*MoO2Cl2 → *MoOCl2 + *O on NH*-precovered Mo(110), 10.7 NH* nm⁻², slab area 1.12 × 10⁻¹⁴ cm² per cell; harmonic transition-state theory on RPBE//rev-vdW-DF2 (remark: the layer rearranges into a higher form than its reference, and a lower one may exist; may be too fast, as any rise to the separated fragments isn't counted); log10 of the forward rate constant in s⁻¹ at 200 °C 4.7; log10 of the forward rate constant in s⁻¹ at 300 °C 6.2; log10 of the forward rate constant in s⁻¹ at 400 °C 7.2; log10(s_r) at 300 °C, with s_r the reactive sticking coefficient without blocking by the layer -8.9
reaction Ru(CH2CHCH2)(cod)* → Ru(CH2CHCH2)* + cod* on Ru(0001), cod: 1,5-cyclooctadiene; harmonic transition-state theory on RPBE//rev-vdW-DF2 (remark: only an estimate, as no saddle converged); log10 of the forward rate constant in s⁻¹ at 200 °C 2.0; log10 of the forward rate constant in s⁻¹ at 300 °C 4.3; log10 of the forward rate constant in s⁻¹ at 400 °C 6.0; log10 of the site-normalized backward rate constant in s⁻¹ at unit coverages, 300 °C 0.8
the reaction RhCp(CO)* → Rh(Cp)* + CO* on Rh(211); harmonic transition-state theory on rev-vdW-DF2 (remark: this method missed its lab check on barriers); log10 of the forward rate constant in s⁻¹ at 200 °C 9.3; log10 of the forward rate constant in s⁻¹ at 300 °C 9.9; log10 of the forward rate constant in s⁻¹ at 400 °C 10.4; log10 of the site-normalized backward rate constant in s⁻¹ at unit coverages, 300 °C 8.4
the reaction Ir(MeCp)(chd)* + O* → Ir(cyclo[C(CH2)CHCHCHCH])(chd)* + OH* on Ir(111) precovered with 7.4 O per nm², 1.61 nm² cell, chd: 1,3-cyclohexadiene; harmonic transition-state theory on RPBE//rev-vdW-DF2 (remark: an adsorbed state may be short-lived; may be too fast, as any rise to the separated fragments isn't counted); log10 of the forward rate constant in site⁻¹ s⁻¹ at 200 °C and unit coverages 5.5; log10 of the forward rate constant in site⁻¹ s⁻¹ at 300 °C and unit coverages 6.9; log10 of the forward rate constant in site⁻¹ s⁻¹ at 400 °C and unit coverages 7.9
elementary step CH2N* + * → CH2* + N* on C54-TiSi2(111) with Si termination; harmonic transition-state theory on rev-vdW-DF2 (remark: this method missed its lab check on barriers); log10 of the forward rate constant in s⁻¹ at 200 °C 4.8; log10 of the forward rate constant in s⁻¹ at 300 °C 6.3; log10 of the forward rate constant in s⁻¹ at 400 °C 7.3; log10 of the site-normalized backward rate constant in s⁻¹ at unit coverages, 300 °C -0.2